ordered Cd$_{0.75}$Zn$_{0.25}$S$_{0.5}$Te$_{0.5}$ (No. 6) | HSE06 | cell volume per atom: 28.7 Å^3/atom